DFT results

hcp lutetium, (0001) surface, 13.4 Å thin film; DFT-PBEsol; γ_surf: 1.30 J m-2
PdAsSe (P2_13), (110) surface, 4.3 Å thin film; DFT (r2SCAN); γ_surf: 0.72 J m-2
YScN2 (P4/mmm), (110) surface, 7.0 Å film; DFT-PBE (remark: doubtful: it includes the strain energy of another functional's geometry); γ_surf: 0.91 J m-2
NbTiN2 (P3m1), (11-20) surface, 4.8 Å film; PET-MAD-S 1.6 (machine-learned potential); γ_surf: 1.64 J m-2
Sn2GeSeTe2 (P3m1), (11-20) surface, 8.5 Å thin film; revPBE (remark: doubtful: it includes the strain energy of another functional's geometry); γ_surf: 0.08 J m-2
orthorhombic nickel monosilicide (Pnma), (100) surface, 5.2 Å thin film; revPBE (remark: doubtful: it includes the strain energy of another functional's geometry); γ_surf: 1.91 J m-2
Zn5SeTe4 (R3m), (11-20) surface, 8.5 Å thin film; r2SCAN+D3(BJ) (remark: doubtful: it includes the strain energy of another functional's geometry); γ_surf: 0.43 J m-2
magnesium plumbide (P-3m1), (10-10) surface, 5.9 Å thin film; DFT-PBEsol; γ_surf: 0.58 J m-2
ScCu3In2O6 (C2/m), (010) surface, 9.8 Å thin film; r2SCAN+rVV10; γ_surf: 1.24 J m-2
InGaPSb (P3m1), (11-20) surface, 6.4 Å film; SevenNet-l3i5 (machine-learned potential); γ_surf: 0.26 J m-2
WMo2Si6 (C222), (001) surface, 13.2 Å film; DFT (LDA) (remark: doubtful: it includes the strain energy of another functional's geometry); γ_surf: 2.28 J m-2
zinc-blende InSb (F-43m), (110) surface, 14.1 Å film; PET-OMat-S+D3(BJ) (machine-learned potential); γ_surf: 0.53 J m-2
Na2Pt (P6_3/mmc), (10-10) surface, 16.9 Å thin film; DFT-PBEsol (remark: doubtful); γ_surf: 0.43 J m-2
Al3PAs2 (P3m1), (11-20) surface, 10.0 Å thin film; DFT (r2SCAN); γ_surf: 0.90 J m-2
2H-LiNbS2, (11-20) surface, 5.0 Å thin film; CHGNet 0.3.0 (machine-learned potential); γ_surf: 0.81 J m-2
EuS (Fm-3m), (001) surface, 11.4 Å film; DFT-PBE (remark: doubtful: it includes the strain energy of another functional's geometry); γ_surf: 0.34 J m-2
VPtNi (Imm2), (010) surface, 7.3 Å thin film; MACE-MPA-0 (machine-learned potential); γ_surf: 2.54 J m-2
Pt2Mo-type VNi2 (Immm), (100) surface, 6.3 Å thin film; DFT (LDA) (remark: doubtful: it includes the strain energy of another functional's geometry); γ_surf: 3.21 J m-2
NbAs (I41md), (100) surface, 5.2 Å film; DFT-PBE (remark: doubtful: it includes the strain energy of another functional's geometry); γ_surf: 2.23 J m-2
Mg2SnS3 (Immm), (010) surface, 5.5 Å thin film; DFT-PBEsol; γ_surf: 0.21 J m-2
In6As5Sb (Cm), (010) surface, 13.1 Å thin film; PET-OMAD-S (machine-learned potential); γ_surf: 0.53 J m-2
tungsten, (110) surface, 11.2 Å thin film; DFT-PBEsol; γ_surf: 3.62 J m-2; vs measured: W (Im-3m): mean surface energy 2.9 J/m² (crystal-vapour)
GeTi2O6 (C2), (001) surface, 11.9 Å thin film; DFT-PBE (remark: doubtful: it includes the strain energy of another functional's geometry); γ_surf: 1.44 J m-2
Li3LaBi2 (P-3m1), (10-10) surface, 16.2 Å thin film; DFT (r2SCAN) (remark: doubtful: it includes the strain energy of another functional's geometry); γ_surf: 0.88 J m-2
stishovite (silica), (100) surface, 6.3 Å thin film; PET-OMat-S (machine-learned potential); γ_surf: 1.00 J m-2; vs measured: SiO2 (phase not stated): mean surface energy 0.287 J/m² (surface free energy in vacuo)
W3Mo2 (C2/m), (100) surface, 19.2 Å thin film; PET-OMAD-S (machine-learned potential); γ_surf: 3.61 J m-2
Sc3In2N5 (C2/m), (100) surface, 4.6 Å film; DFT-PBEsol; γ_surf: 2.41 J m-2
ZrSiS (P4/nmm), (100) surface, 10.5 Å film; PET-OMAD-S (machine-learned potential); γ_surf: 1.73 J m-2
Ga3Al2Sb5 (R3m), (11-20) surface, 4.4 Å thin film; DFT (r2SCAN) (remark: doubtful: it includes the strain energy of another functional's geometry); γ_surf: 0.48 J m-2
YSc4N5 (I4/m), (001) surface, 6.9 Å thin film; DFT-PBE; γ_surf: 1.07 J m-2
lithium thiogallate (Pmn2_1), (100) surface, 9.5 Å thin film; DFT-PBEsol; γ_surf: 0.40 J m-2
Ti2CrN3 (Immm), (001) surface, 17.5 Å film; PET-OMat-S (machine-learned potential); γ_surf: 2.35 J m-2